According to DFT (PBE), a (001)-oriented surface of K1 Mn1 S2 (No. 15) (7.3-Å-thick slab) has a mean nearest-neighbour (NN) spacing of 2.455 angstrom, a slab thickness d between the centres of the outermost atoms of 6.516 angstrom and a shortest interatomic distance of 2.110 angstrom. According to DFT (PBE), a (010)-oriented surface of MnP-type palladium monosilicide (No. 62) (6.9-Å-thick slab) has a mean nearest-neighbour (NN) spacing of 2.396 angstrom, a slab thickness d between the centres of the outermost atoms of 4.920 angstrom and a shortest interatomic distance of 2.372 angstrom. According to DFT (PBEsol), a (100)-oriented surface of Co1 Ni1 Si4 (No. 12) (18.5-Å-thick slab) has a mean nearest-neighbour (NN) spacing of 2.282 angstrom, a slab thickness d between the centres of the outermost atoms of 16.76 angstrom and a shortest interatomic distance of 2.246 angstrom. According to DFT (PBE), a (100)-oriented surface of Pb6 S5 Se1 (No. 12) (19.2-Å-thick slab) has a mean nearest-neighbour (NN) spacing of 2.836 angstrom, a slab thickness d between the centres of the outermost atoms of 17.09 angstrom and a shortest interatomic distance of 2.684 angstrom. At the r2SCAN meta-GGA level, a (010)-oriented surface of O3 Pd1 Sr2 (No. 71) (4.0-Å-thick slab) shows a mean nearest-neighbour (NN) spacing of 2.140 angstrom, a slab thickness d between the centres of the outermost atoms of 2.526 angstrom and a shortest interatomic distance of 1.986 angstrom. According to DFT (PBEsol), a (010)-oriented surface of Co1 Fe1 (No. 65) (15.9-Å-thick slab) has a mean nearest-neighbour (NN) spacing of 2.405 angstrom, a slab thickness d between the centres of the outermost atoms of 14.11 angstrom and a shortest interatomic distance of 2.357 angstrom. According to DFT (PBE), a (11-20)-oriented surface of CuPt-ordered In0.5Ga0.5P (8.1-Å-thick slab) has a mean nearest-neighbour (NN) spacing of 2.411 angstrom, a slab thickness d between the centres of the outermost atoms of 6.832 angstrom and a shortest interatomic distance of 2.348 angstrom. At the DFT (PBE) level, the (0001) surface of trigonal Te (P3121) (11.9 Å film) (remark: doubtful) shows a mean nearest-neighbour (NN) spacing of 3.104 angstrom and a shortest interatomic distance of 3.104 angstrom. According to DFT-LDA, the (11-20) surface of NaSnP (P63mc) (5.8 Å film) has a mean nearest-neighbour (NN) spacing of 2.600 angstrom, a slab thickness d between the centres of the outermost atoms of 4.280 angstrom and a shortest interatomic distance of 2.434 angstrom. According to DFT (PBEsol), a (111)-oriented surface of Mg3 Pd1 (No. 221) (7.2-Å-thick slab) has a mean nearest-neighbour (NN) spacing of 2.821 angstrom, a slab thickness d between the centres of the outermost atoms of 4.915 angstrom and a shortest interatomic distance of 2.712 angstrom. According to rev-vdW-DF2, an ultrathin sheet of Br1 Cd1 I3 Sn1 (No. 8) (N = 2 layers) has a mean nearest-neighbour (NN) spacing of 2.965 angstrom, an out-of-plane distance between the outermost atoms of 10.61 angstrom and an average interlayer spacing of 6.862 angstrom. At the DFT (PBE) level, the (001) surface of alpha-MnS (Fm-3m) (20.4 Å film) (remark: not the ground state) shows a mean nearest-neighbour (NN) spacing of 2.523 angstrom, a slab thickness d between the centres of the outermost atoms of 18.04 angstrom and a shortest interatomic distance of 2.499 angstrom. At the DFT (PBEsol) level, a (111)-oriented surface of L12 Fe3Ge (6.2-Å-thick slab) shows a mean nearest-neighbour (NN) spacing of 2.499 angstrom, a slab thickness d between the centres of the outermost atoms of 4.525 angstrom and a shortest interatomic distance of 2.486 angstrom. At the DFT (PBEsol) level, the (100) surface of SnGeO4 (P-421m) (6.9 Å film) shows a mean nearest-neighbour (NN) spacing of 1.891 angstrom, a slab thickness d between the centres of the outermost atoms of 6.703 angstrom and a shortest interatomic distance of 1.808 angstrom. At the DFT-LDA level, a (010)-oriented surface of palladium disulfide (No. 61) (8.4-Å-thick slab) shows a mean nearest-neighbour (NN) spacing of 2.137 angstrom, a slab thickness d between the centres of the outermost atoms of 7.052 angstrom and a shortest interatomic distance of 2.028 angstrom. At the PBE+D3(BJ) level, an ultrathin sheet of tetradymite-type Sb2SeTe2 (N = 3 layers) shows a mean nearest-neighbour (NN) spacing of 2.984 angstrom, an out-of-plane distance between the outermost atoms of 26.68 angstrom and an average interlayer spacing of 9.817 angstrom.